At the the bands' velocities (r2SCAN, with PBEsol's spin-orbit correction) level, BiCu$_3$S$_4$ (Pmn2$_1$, orthorhombic) shows a plasma frequency (r2SCAN, with any SOC correction) of 2.09 eV.

At the the bands' velocities (r2SCAN, with PBEsol's spin-orbit correction) level, TiTaN (P4/nmm, tetragonal) (spin-orbit: if heavy) shows a plasma frequency (r2SCAN, with any SOC correction) of 3.30 eV.

At the the bands' velocities (r2SCAN, with PBEsol's spin-orbit correction) level, CdI2-type RhTe$_2$ shows a plasma frequency (r2SCAN, with any SOC correction) of 4.65 eV.

At the the bands' velocities (r2SCAN, with PBEsol's spin-orbit correction) level, Hf$_2$BC (Cmcm, orthorhombic) shows a plasma frequency (r2SCAN, with any SOC correction) of 4.00 eV.

According to the bands' velocities (r2SCAN, with PBEsol's spin-orbit correction), TiWB2 (Amm2) has a plasma frequency (r2SCAN, with any SOC correction) of 3.65 eV.

According to the bands' velocities (r2SCAN, with PBEsol's spin-orbit correction), Hf$_3$Ni$_4$Si$_4$ (Immm, orthorhombic) has a plasma frequency (r2SCAN, with any SOC correction) of 1.78 eV.

At the the bands' velocities (r2SCAN, with PBEsol's spin-orbit correction) level, SrMgZnSn2 (P4/nmm) shows a plasma frequency (r2SCAN, with any SOC correction) of 4.23 eV.

At the the bands' velocities (r2SCAN, with PBEsol's spin-orbit correction) level, SrMg$_2$Au$_4$ (I4/mmm, tetragonal) shows a plasma frequency (r2SCAN, with any SOC correction) of 4.72 eV.

At the the bands' velocities (r2SCAN, with PBEsol's spin-orbit correction) level, PbY$_3$N$_2$ (P6$_3$/mmc, hexagonal) shows a plasma frequency (r2SCAN, with any SOC correction) of 3.45 eV.

According to the bands' velocities (r2SCAN, with PBEsol's spin-orbit correction), Y$_3$SnN$_2$ (P6$_3$/mmc, hexagonal) has a plasma frequency (r2SCAN, with any SOC correction) of 3.54 eV.

At the the bands' velocities (r2SCAN, with PBEsol's spin-orbit correction) level, MgHg$_2$ (I4/mmm, tetragonal) shows a plasma frequency (r2SCAN, with any SOC correction) of 6.44 eV.

According to the bands' velocities (r2SCAN, with PBEsol's spin-orbit correction), Li$_3$CdTl$_2$ (P4/mmm, tetragonal) has a plasma frequency (r2SCAN, with any SOC correction) of 6.97 eV.